Relaxed structures from a DFT study of CH3 adsorbed on Rh(211) precovered with 5.6 Cl per nm²

They can include metastable forms and reference structures, such as a clean host or a free molecule. Learned potentials proposed many of the starting structures, and made any amorphous part.

A slab (CCl6H3Rh72), relaxed in rev-vdW-DF2 with the first 36 atoms held:
82
Lattice="10.4379 0 0 -2.0876 10.227 0 0 0 25" pbc="T T F"
Rh 9.394 0.852 6
Rh 7.307 2.557 6
Rh 5.219 4.261 6
Rh 3.131 5.966 6
Rh 1.044 7.67 6
Rh -1.044 9.375 6
Rh 3.479 0 6.778
Rh 1.392 1.704 6.778
Rh -0.696 3.409 6.778
Rh 7.654 5.114 6.778
Rh 5.567 6.818 6.778
Rh 3.479 8.523 6.778
Rh 5.915 0.852 7.556
Rh 3.827 2.557 7.556
Rh 1.74 4.261 7.556
Rh -0.348 5.966 7.556
Rh 8.002 7.67 7.556
Rh 5.915 9.375 7.556
Rh 0 0 8.334
Rh 8.35 1.704 8.334
Rh 6.263 3.409 8.334
Rh 4.175 5.114 8.334
Rh 2.088 6.818 8.334
Rh 0 8.523 8.334
Rh 2.436 0.852 9.112
Rh 0.348 2.557 9.112
Rh 8.698 4.261 9.112
Rh 6.611 5.966 9.112
Rh 4.523 7.67 9.112
Rh 2.436 9.375 9.112
Rh 6.959 0 9.89
Rh 4.871 1.704 9.89
Rh 2.783 3.409 9.89
Rh 0.696 5.114 9.89
Rh -1.392 6.818 9.89
Rh 6.959 8.523 9.89
Rh 9.392 0.836 10.643
Rh 7.296 2.55 10.64
Rh 5.214 4.251 10.642
Rh 3.12 5.958 10.643
Rh 1.04 7.658 10.639
Rh -1.058 9.368 10.644
Rh 1.388 1.695 11.449
Rh 9.727 3.385 11.401
Rh 5.552 6.8 11.405
Rh 1.374 10.205 11.407
Rh 7.641 5.097 11.462
Rh 3.466 8.509 11.461
Rh 5.892 0.863 12.216
Rh 3.84 2.544 12.213
Rh 1.736 4.262 12.203
Rh -0.347 5.96 12.189
Rh 8.015 7.671 12.206
Rh 5.911 9.39 12.196
Rh 8.343 1.693 12.973
Rh 6.258 3.405 13.007
Rh 4.168 5.107 12.979
Rh 2.08 6.801 13.014
Rh -0.009 8.514 12.975
Rh 8.337 10.212 13.025
Rh 2.399 0.824 13.725
Rh 0.35 2.52 13.706
Rh 8.655 4.232 13.73
Rh 6.623 5.934 13.725
Rh 4.486 7.663 13.718
Rh 2.414 9.331 13.733
Rh 2.755 3.456 14.439
Rh 4.913 10.207 14.435
Rh 0.782 5.151 14.483
Rh -1.391 6.846 14.458
Rh 6.991 8.57 14.485
Rh 4.975 1.85 14.59
Cl 9.684 3.253 15.7
Cl 5.584 6.838 15.729
Cl 1.208 10.024 15.693
H 9.682 0.355 16.127
Cl 0.106 6.605 16.235
H -1.572 9.304 16.212
C 7.787 9.504 16.165
Cl 6.591 1.194 16.327
Cl 4.063 3.376 16.301
H 7.252 9.029 17

A slab (CCl6H3Rh72), relaxed in rev-vdW-DF2 with the first 36 atoms held:
82
Lattice="10.4379 0 0 -2.0876 10.227 0 0 0 25" pbc="T T F"
Rh 9.394 0.852 6
Rh 7.307 2.557 6
Rh 5.219 4.261 6
Rh 3.131 5.966 6
Rh 1.044 7.67 6
Rh -1.044 9.375 6
Rh 3.479 0 6.778
Rh 1.392 1.704 6.778
Rh -0.696 3.409 6.778
Rh 7.654 5.114 6.778
Rh 5.567 6.818 6.778
Rh 3.479 8.523 6.778
Rh 5.915 0.852 7.556
Rh 3.827 2.557 7.556
Rh 1.74 4.261 7.556
Rh -0.348 5.966 7.556
Rh 8.002 7.67 7.556
Rh 5.915 9.375 7.556
Rh 0 0 8.334
Rh 8.35 1.704 8.334
Rh 6.263 3.409 8.334
Rh 4.175 5.114 8.334
Rh 2.088 6.818 8.334
Rh 0 8.523 8.334
Rh 2.436 0.852 9.112
Rh 0.348 2.557 9.112
Rh 8.698 4.261 9.112
Rh 6.611 5.966 9.112
Rh 4.523 7.67 9.112
Rh 2.436 9.375 9.112
Rh 6.959 0 9.89
Rh 4.871 1.704 9.89
Rh 2.783 3.409 9.89
Rh 0.696 5.114 9.89
Rh -1.392 6.818 9.89
Rh 6.959 8.523 9.89
Rh 9.39 0.845 10.647
Rh 7.3 2.552 10.646
Rh 5.213 4.248 10.648
Rh 3.124 5.956 10.644
Rh 1.043 7.663 10.636
Rh -1.056 9.366 10.644
Rh 1.383 1.687 11.444
Rh 9.731 3.38 11.442
Rh 7.634 5.106 11.435
Rh 5.557 6.801 11.403
Rh 1.375 10.21 11.407
Rh 3.464 8.503 11.458
Rh 5.915 0.853 12.207
Rh 3.825 2.565 12.197
Rh 1.734 4.267 12.209
Rh -0.358 5.952 12.189
Rh 8.001 7.669 12.209
Rh 5.919 9.375 12.187
Rh 8.348 1.708 12.994
Rh 6.256 3.393 13.009
Rh 4.157 5.095 12.986
Rh 2.081 6.81 13.002
Rh -0.009 8.507 12.98
Rh 8.343 10.212 13.016
Rh 2.406 0.801 13.703
Rh 0.331 2.557 13.726
Rh 6.614 5.937 13.699
Rh 4.477 7.641 13.723
Rh 2.455 9.343 13.713
Rh 8.645 4.23 13.795
Rh 6.973 0.05 14.463
Rh 4.956 1.722 14.491
Rh 2.754 3.471 14.507
Rh 0.713 5.157 14.461
Rh -1.384 6.852 14.452
Rh 7.035 8.566 14.487
Cl 5.552 6.758 15.704
Cl 1.439 10.138 15.715
C 8.162 3.784 15.777
H 8.023 2.699 15.859
Cl 0.99 2.58 15.996
H 7.236 4.309 16.047
Cl 4.496 3.366 16.114
Cl 6.43 10.098 16.204
Cl 0.035 6.512 16.278
H 9.002 4.122 16.396

A slab (CCl6H3Rh72), relaxed in rev-vdW-DF2 with the first 36 atoms held:
82
Lattice="10.4379 0 0 -2.0876 10.227 0 0 0 25" pbc="T T F"
Rh 9.394 0.852 6
Rh 7.307 2.557 6
Rh 5.219 4.261 6
Rh 3.131 5.966 6
Rh 1.044 7.67 6
Rh -1.044 9.375 6
Rh 3.479 0 6.778
Rh 1.392 1.704 6.778
Rh -0.696 3.409 6.778
Rh 7.654 5.114 6.778
Rh 5.567 6.818 6.778
Rh 3.479 8.523 6.778
Rh 5.915 0.852 7.556
Rh 3.827 2.557 7.556
Rh 1.74 4.261 7.556
Rh -0.348 5.966 7.556
Rh 8.002 7.67 7.556
Rh 5.915 9.375 7.556
Rh 0 0 8.334
Rh 8.35 1.704 8.334
Rh 6.263 3.409 8.334
Rh 4.175 5.114 8.334
Rh 2.088 6.818 8.334
Rh 0 8.523 8.334
Rh 2.436 0.852 9.112
Rh 0.348 2.557 9.112
Rh 8.698 4.261 9.112
Rh 6.611 5.966 9.112
Rh 4.523 7.67 9.112
Rh 2.436 9.375 9.112
Rh 6.959 0 9.89
Rh 4.871 1.704 9.89
Rh 2.783 3.409 9.89
Rh 0.696 5.114 9.89
Rh -1.392 6.818 9.89
Rh 6.959 8.523 9.89
Rh 9.391 0.84 10.633
Rh 3.123 5.959 10.637
Rh 1.041 7.655 10.64
Rh -1.056 9.365 10.639
Rh 7.283 2.549 10.661
Rh 5.218 4.237 10.662
Rh 9.726 3.387 11.405
Rh 5.556 6.795 11.398
Rh 1.374 10.202 11.401
Rh 1.382 1.692 11.456
Rh 7.646 5.096 11.463
Rh 3.467 8.504 11.458
Rh 5.923 0.84 12.203
Rh 3.811 2.561 12.195
Rh 1.715 4.273 12.214
Rh -0.34 5.965 12.189
Rh 8.003 7.675 12.206
Rh 5.915 9.369 12.183
Rh 8.351 1.695 12.969
Rh 4.17 5.116 12.966
Rh 2.081 6.802 13.012
Rh -0.006 8.513 12.968
Rh 8.34 10.212 13.004
Rh 6.273 3.428 13.102
Rh 2.392 0.829 13.71
Rh 0.341 2.506 13.727
Rh 8.715 4.261 13.726
Rh 6.632 5.979 13.714
Rh 4.478 7.646 13.727
Rh 2.444 9.331 13.715
Rh 2.822 3.418 14.431
Rh -1.383 6.875 14.444
Rh 6.968 0.022 14.453
Rh 4.816 1.657 14.499
Rh 7.053 8.578 14.486
Rh 0.889 5.204 14.613
Cl 6.205 3.266 15.498
Cl 3.503 0.035 15.749
Cl 9.697 3.258 15.714
Cl 5.519 6.753 15.722
H 3.032 3.791 16.246
C 2.293 4.689 16.153
Cl 6.414 10.088 16.208
H 2.9 5.582 16.348
Cl 0.009 6.804 16.262
H 1.59 4.478 16.97

A slab (CCl6H3Rh72), relaxed in rev-vdW-DF2 with the first 36 atoms held:
82
Lattice="10.4379 0 0 -2.0876 10.227 0 0 0 25" pbc="T T F"
Rh 9.394 0.852 6
Rh 7.307 2.557 6
Rh 5.219 4.261 6
Rh 3.131 5.966 6
Rh 1.044 7.67 6
Rh -1.044 9.375 6
Rh 3.479 0 6.778
Rh 1.392 1.704 6.778
Rh -0.696 3.409 6.778
Rh 7.654 5.114 6.778
Rh 5.567 6.818 6.778
Rh 3.479 8.523 6.778
Rh 5.915 0.852 7.556
Rh 3.827 2.557 7.556
Rh 1.74 4.261 7.556
Rh -0.348 5.966 7.556
Rh 8.002 7.67 7.556
Rh 5.915 9.375 7.556
Rh 0 0 8.334
Rh 8.35 1.704 8.334
Rh 6.263 3.409 8.334
Rh 4.175 5.114 8.334
Rh 2.088 6.818 8.334
Rh 0 8.523 8.334
Rh 2.436 0.852 9.112
Rh 0.348 2.557 9.112
Rh 8.698 4.261 9.112
Rh 6.611 5.966 9.112
Rh 4.523 7.67 9.112
Rh 2.436 9.375 9.112
Rh 6.959 0 9.89
Rh 4.871 1.704 9.89
Rh 2.783 3.409 9.89
Rh 0.696 5.114 9.89
Rh -1.392 6.818 9.89
Rh 6.959 8.523 9.89
Rh 9.385 0.836 10.646
Rh 7.294 2.546 10.638
Rh 5.211 4.259 10.644
Rh 3.125 5.95 10.647
Rh 1.034 7.66 10.64
Rh -1.052 9.371 10.648
Rh 1.372 1.689 11.439
Rh 9.728 3.398 11.393
Rh 7.641 5.094 11.446
Rh 5.549 6.806 11.447
Rh 3.471 8.508 11.396
Rh 1.377 10.205 11.449
Rh 5.906 0.861 12.2
Rh 3.839 2.561 12.184
Rh 1.74 4.264 12.199
Rh -0.351 5.976 12.199
Rh 8.021 7.678 12.198
Rh 5.919 9.382 12.212
Rh 8.335 1.683 12.983
Rh 6.253 3.4 12.993
Rh 4.165 5.105 13.026
Rh 2.073 6.793 12.984
Rh -0.005 8.52 13.005
Rh 8.337 10.213 13.016
Rh 2.429 0.833 13.724
Rh 0.325 2.53 13.684
Rh 8.656 4.224 13.701
Rh 6.599 5.937 13.718
Rh 4.502 7.641 13.702
Rh 2.395 9.336 13.706
Rh 2.764 3.42 14.435
Rh 7.032 0.032 14.479
Rh 4.854 1.745 14.489
Rh 0.789 5.143 14.484
Rh 9.038 6.851 14.487
Rh 6.969 8.556 14.498
Cl -0.67 3.382 15.711
Cl 3.506 8.482 15.716
H 9.68 0.538 15.943
Cl 7.019 6.511 16.006
Cl 2.884 1.639 16.054
Cl 6.585 1.688 16.114
Cl 0.326 6.784 16.123
C 7.621 9.687 16.126
H -1.79 9.351 16.331
H 6.939 9.4 16.94
